First-principles data

Compound  Symmetry  Theory  Result
YNi3Be2  P6/mmm  DFT (r2SCAN)  mean Bader charge (Y) 1.68 e; mean Bader charge (Ni) -1.49 e; mean Bader charge (Be) 1.39 e
Rb2CuCoCl6  C2/m  r2SCAN+U  mean Bader charge (Rb) 0.88 e; mean Bader charge (Cu) 1.01 e; mean Bader charge (Co) 1.27 e; mean Bader charge (Cl) -0.67 e
Cs3Ir2O6  R-3  DFT (r2SCAN)  mean Bader charge (Cs) 0.87 e; mean Bader charge (Ir) 1.77 e; mean Bader charge (O) -1.03 e
GaAl11  P6/mmm  DFT (r2SCAN)  mean Bader charge (Ga) -0.25 e; mean Bader charge (Al) 0.02 e
Sc2CuAg  Fm-3m  DFT (r2SCAN)  mean Bader charge (Sc) 1.52 e; mean Bader charge (Cu) -1.40 e; mean Bader charge (Ag) -1.65 e
Zr3FeN  Cmcm  DFT (r2SCAN)  mean Bader charge (Zr) 1.29 e; mean Bader charge (Fe) -1.94 e; mean Bader charge (N) -1.91 e
Sc2Te3  P21/m  r2SCAN+rVV10  mean Bader charge (Sc) 1.68 e; mean Bader charge (Te) -1.12 e
MgPd6Cu  P4/mmm  DFT (r2SCAN)  mean Bader charge (Mg) 1.62 e; mean Bader charge (Pd) -0.32 e; mean Bader charge (Cu) 0.32 e
BaI4  P-1  r2SCAN+rVV10  mean Bader charge (Ba) 1.52 e; mean Bader charge (I) -0.38 e
Rb2SiTe3  C2/m  r2SCAN+rVV10  mean Bader charge (Rb) 0.80 e; mean Bader charge (Si) 0.97 e; mean Bader charge (Te) -0.86 e
C12H28N4O2P2  P-1  r2SCAN+rVV10  mean Bader charge (C) 0.10 e; mean Bader charge (H) 0.04 e; mean Bader charge (P) 3.53 e; mean Bader charge (O) -1.53 e; mean Bader charge (N) -1.58 e
CuInSiS4  I-4  DFT (r2SCAN)  mean Bader charge (Cu) 0.55 e; mean Bader charge (In) 1.35 e; mean Bader charge (Si) 2.67 e; mean Bader charge (S) -1.14 e
glaserite-type Tl2MoO4  P-3m1  DFT (r2SCAN)  mean Bader charge (Tl) 0.82 e; mean Bader charge (Mo) 2.66 e; mean Bader charge (O) -1.07 e
La2MgSnN  P4/mmm  DFT (r2SCAN)  mean Bader charge (La) 1.42 e; mean Bader charge (Mg) 1.43 e; mean Bader charge (Sn) -2.18 e; mean Bader charge (N) -2.09 e
BaCuZnSn2  I-4m2  DFT (r2SCAN)  mean Bader charge (Ba) 1.24 e; mean Bader charge (Cu) -0.26 e; mean Bader charge (Zn) -0.02 e; mean Bader charge (Sn) -0.48 e
C10H14AuF3N5O2P  P-1  r2SCAN+rVV10  mean Bader charge (Au) 0.10 e; mean Bader charge (C) 0.64 e; mean Bader charge (P) 2.09 e; mean Bader charge (O) -1.27 e; mean Bader charge (N) -1.31 e; mean Bader charge (H) 0.18 e
CaC6  R-3m  DFT (r2SCAN)  mean Bader charge (Ca) 1.36 e; mean Bader charge (C) -0.23 e
La6Ni2Al  Immm  DFT (r2SCAN)  mean Bader charge (La) 0.76 e; mean Bader charge (Ni) -1.53 e; mean Bader charge (Al) -1.50 e
CaPdAu  Imma  DFT (r2SCAN)  mean Bader charge (Ca) 1.39 e; mean Bader charge (Pd) -0.61 e; mean Bader charge (Au) -0.78 e
NaCu3O2  Ibam  DFT (r2SCAN)  mean Bader charge (Na) 0.85 e; mean Bader charge (Cu) 0.52 e; mean Bader charge (O) -1.20 e
Lu2RuRh  Fm-3m  DFT (r2SCAN)  mean Bader charge (Lu) 1.48 e; mean Bader charge (Ru) -1.45 e; mean Bader charge (Rh) -1.52 e
MgCoIrGa  F-43m  DFT (r2SCAN)  mean Bader charge (Mg) 1.61 e; mean Bader charge (Co) -0.20 e; mean Bader charge (Ir) -1.81 e; mean Bader charge (Ga) 0.41 e
La3Au2Ga3  Cmcm  DFT (r2SCAN)  mean Bader charge (La) 1.48 e; mean Bader charge (Au) -1.34 e; mean Bader charge (Ga) -0.59 e
ScNb5C5  C2/m  DFT (r2SCAN)  mean Bader charge (Sc) 1.70 e; mean Bader charge (Nb) 1.53 e; mean Bader charge (C) -1.87 e